tetragonal NdPdSb₂ (space group P4/nmm) | r²SCAN | reflectance (450 nm) 46 % | reflectance (550 nm) 42 % | reflectance (633 nm) 53 % | reflectance (650 nm) 56 %
rhombohedral Pm₆WO₁₂ (space group R3̄) | r2SCAN shifted to the HSE06 gap (remark: 4f levels left out) | onset of direct absorption at 1 per μm 4.47 eV | calculated onset above band gap 0.07 eV | onset of direct absorption at 10 per μm 4.98 eV | direct absorption at 589 nm 0.00 per μm | efficiency of an ideal solar cell 0.5 μm thick by direct absorption 0.0 %
hexagonal HoCo₃Ga₂ (space group P6/mmm) | r²SCAN | electrons per atom (filled shells, Ho 5d) 2.2 | band centre from the Fermi level (filled shells, Ho 5d) -2.81 eV | electrons per atom (filled shells, Co 3d) 7.8 | band centre from the Fermi level (filled shells, Co 3d) -2.36 eV | electrons per atom (filled shells, Ga 4s) 1.1 | band centre from the Fermi level (filled shells, Ga 4s) -7.36 eV
hexagonal HfFeP (space group P6̄2m) | r²SCAN | field gradient Vzz (Hf) 7.68 ×10²¹ V/m² | field gradient's asymmetry (Hf) 0.67 | quadrupole coupling size (Hf) 626 MHz | highest NQR line (Hf) 128 MHz | field gradient Vzz (Fe) -1.68 ×10²¹ V/m² | field gradient's asymmetry (Fe) 0.45
Heusler Ru₂FeSi | r²SCAN | mean Bader basin volume (Ru) 15.3 Å³ | mean Bader basin volume (Fe) 9.3 Å³ | mean Bader basin volume (Si) 10.7 Å³
orthorhombic Sc₂TiO₅ (space group Pnma) | r²SCAN | nearest neighbours (Ti–O) 1.83 Å | nearest neighbours (Sc–O) 2.02 Å
rhombohedral Zr₃MnCo₇Ir (space group R3m) | r²SCAN | electrons per atom (filled shells, Ir 5d) 8.0 | band centre from the Fermi level (filled shells, Ir 5d) -3.51 eV
rhombohedral TlBe₂NpCl₈ (space group R3̄) | r2SCAN+rVV10 | formation energy -1.9 eV per atom
orthorhombic KCuHfF₇ (space group Cmcm) | HSE | calculated band gap 5.0 eV
CuZn2GaTe4 (space group I-42m) | r2SCAN+rVV10 | calculated least direct gap slope with log volume -4.65 eV | hydrostatic bulk modulus 54.9 GPa
Nb2FePt9 (space group P4/mmm) | r²SCAN | sizes of spin moments (with spin-orbit coupling, Fe) 3.45 μB
tetragonal Cs₃CdH₅ (space group I4/mcm) | r²SCAN | elastic constant (C11) 20.5 GPa | elastic constant (C12) 7.3 GPa | elastic constant (C13) 8.9 GPa | elastic constant (C33) 26.7 GPa | elastic constant (C44) 10.4 GPa | elastic constant (C66) 9.5 GPa